DFT results

When InAlAs<sub>2</sub> [P3m1] ((11-20)-plane biaxial strain: -3%) is calculated with r2SCAN, the lowest optical phonon at the zone centre (negative if imaginary) is 50.90 cm⁻¹.